When a (110)-oriented film of Au1 La3 Zn2 (about 8 Å thick, with Ag for the outermost Au) is calculated with GGA-PBEsol, the density of states within about 0.2 eV of the Fermi level is 1.149 states/eV per atom.

We ran GGA-PBEsol on Al1 Pt6 Y2 in #12 and found that its density of states within about 0.2 eV of the Fermi level is 0.442 states/eV per atom, its shear modulus (Hill average) is 61.93 GPa, its Young's modulus (Hill average) is 166.3 GPa, its Poisson's ratio (Hill average) is 0.343, its longitudinal speed of sound in a polycrystal is 4.240 km/s and its transverse speed of sound in a polycrystal is 2.074 km/s.

When the (110) surface of Hf1 Mo1 Ni1 Ti1 in #99 (9.0 Å film) is calculated with r²SCAN, the density of states within about 0.2 eV of the Fermi level is 1.052 states/eV per atom.

We ran GGA-PBEsol on the (101) surface of Mg3 Pd2 Pt1 in #123 (11.5 Å film) and found that its density of states within about 0.2 eV of the Fermi level is 0.303 states/eV per atom.

We ran TASK on the (110) surface of L21 ScCu2Ga (10.8 Å film) and found that its density of states within about 0.2 eV of the Fermi level is 0.426 states/eV per atom.

When the (110) surface of L21 GdCu2In (4.6 Å film) is calculated with HSE, the density of states within about 0.2 eV of the Fermi level is 0.446 states/eV per atom, the spin polarisation near the Fermi level is 30.50 % and the largest spin moment on one atom is 7.185 μB.

When the (11-20) surface of La1 Lu1 O2 in #166 (8.4 Å film) is calculated with SG4, the density of states within about 0.2 eV of the Fermi level is 0.530 states/eV per atom.

When C4 Hf2 Ta1 V1 in #166 is calculated with GGA-PBEsol, the density of states within about 0.2 eV of the Fermi level is 0.325 states/eV per atom, the shear modulus (Hill average) is 208.4 GPa, the Young's modulus (Hill average) is 503.3 GPa, the elastic constant C11 is 555.3 GPa, the elastic constant C12 is 138.0 GPa and the elastic constant C13 is 166.5 GPa.

We ran GGA-PBEsol on Cu2 Se3 Si1 in #44 and found that its density of states within about 0.2 eV of the Fermi level is 0.106 states/eV per atom, its shear modulus (Hill average) is 30.08 GPa, its Young's modulus (Hill average) is 79.66 GPa, its Poisson's ratio (Hill average) is 0.324, its longitudinal speed of sound in a polycrystal is 4.654 km/s and its transverse speed of sound in a polycrystal is 2.373 km/s.

We ran GGA-PBEsol on the (110) surface of Al3 Fe1 Sc4 in #123 (4.5 Å film) and found that its density of states within about 0.2 eV of the Fermi level is 0.767 states/eV per atom.

We ran r²SCAN on the (100) surface of Ta3V2C5 in C2/m (17.7 Å film) and found that its density of states within about 0.2 eV of the Fermi level is 0.321 states/eV per atom.

We ran GGA-PBEsol on the (11-20) surface of Ni6 Pt1 in #166 (5.1 Å film) and found that its density of states within about 0.2 eV of the Fermi level is 1.971 states/eV per atom, its spin polarisation near the Fermi level is -80.88 % and its largest spin moment on one atom is 0.830 μB.